Computed values

reaction Mo(CH2CHCH2)Cp(CO)2* → MoCp(CO)2* + CH2CHCH2* on Mo(111)
functional: RPBE//rev-vdW-DF2
barrier height from the adsorbed reactant to the transition state: 0.06 eV
ETS relative to the gas-phase reactant: -1.00 eV

alpha-Al2O3 (R-3c), Al-site P, neutral
functional: r²SCAN
nearest-neighbor P–O distance (3 O atoms): 1.72 angstrom
P–O bond-stretching stiffness for each of the 3 O atoms closest to P: 7.2 eV/Å²
distance from P to each of its 4th through 6th closest O neighbors: 2.40 angstrom
P–O stretching force constant for the 4th to 6th nearest O atoms: 1.5 eV/Å²

transition state of the gas-phase ligand exchange Ir(MeCp)(chd) + AlCl3 → Ir(chd)Cl + Al(MeCp)Cl2, singlet path, step 1 of 2; chd: 1,3-cyclohexadiene
functional: ωB97X-D3(BJ)
r_Al–C (bond formed during the reaction): 2.12 angstrom
Al–C Mayer BO (bond made in the reaction): 0.67

aqueous species AsCl2(OH)2⁻, seesaw, singlet
functional: B3LYP-D4/C-PCM with no outer waters
minimum As–Cl bond length: 2.373 angstrom
longest As–Cl bond length: 2.718 angstrom
bond distance between arsenic and the hydroxyl oxygen: 1.828 angstrom

amorphous indium gallium zinc oxide with an atomic ratio of In:Ga:Zn = 1:3:6, Ga atom (with a share of the trapped electrons; neighbours O at 1.84, 1.85 and 2.02 Å; nearest metal Ga at 2.51 Å; 1.67 Å from the defect) at an O vacancy (charge 0; the missing O was bonded to 1 In, 2 Ga and 1 Zn; nearest metals Ga at 1.7 Å, Ga at 1.7 Å, Zn at 1.8 Å, In at 2.7 Å and Ga at 3.2 Å)
functional: r²SCAN
remark: such values missed their lab check; a learned potential made the glass
gallium-71 quadrupolar coupling C_Q: 29.7 MHz
EFG asymmetry parameter η: 0.25

underdense amorphous InGaZnO4 of density 5.53 g/cm³, In atom (bonded to 5 O at 2.06 to 2.23 Å), defect-free, quenched sample 2
functional: r2SCAN with semicore states
remark: such values missed their lab check, which had only other elements; a learned potential made the glass
¹¹⁵In C_Q: 328 MHz

O on N's site in a stack of amorphous HfO2 between TaN(001) electrodes with 4.8 more O per nm², 4.4 Å inside the electrode from interface 1, at a site bonded to 6 Ta, 8.0×10¹³ per cm²
functional: LAK
remark: one site in one model; not checked against measurements
defect formation energy for electrons exchanged with the electrode Fermi level, with respect to O2 and N2 molecules: -1.41 eV

Y5Si3C (P63/mcm), r2SCAN structure
functional: r2SCAN+SOC
ballistic-limit conductance per cross-sectional area, current crossing the (0001) plane: 0.384 ×10¹⁵ S/m²
ballistic-limit conductance per cross-sectional area, current crossing the (10-10) plane: 0.147 ×10¹⁵ S/m²
ballistic-limit conductance per cross-sectional area, current crossing the (11-20) plane: 0.147 ×10¹⁵ S/m²
ballistic-limit conductance per cross-sectional area, current crossing the (10-11) plane: 0.309 ×10¹⁵ S/m²